Formula & System & Method & Remark & Result \\
\hline
TiN (100), bare & reaction C12H28NSi* → CH3* + C11H25NSi* at a full inhibitor layer of (dimethylamino)dimethyl(octyl)silane (bound by SiMe2(nOct)(NMe2) → SiC12H28N* + ½ H2; 1.1 per nm²), cell footprint 1.78 nm² & rev-vdW-DF2//r2SCAN+rVV10 & r2SCAN+rVV10 missed its lab check on layers' densities and losses; a higher saddle may lie on the way; the saddle may be that of another motion & energy barrier 1.97 eV \\
Cl-terminated monoclinic HfO2(-111) (2.3 terminal and 6.9 bridging Cl nm⁻²) & reaction Cl* + Hf(NEtMe)4 → NEtMe* + HfCl(NEtMe)3 (Hf(NEtMe)4 = tetrakis(ethylmethylamido)hafnium), cell footprint 1.31 nm² & r2SCAN+rVV10 & this method missed its lab check on barriers; includes the strain of a crowded layer & barrier height measured from the adsorbed state 1.59 eV; E_TS relative to the separated reactants 0.77 eV \\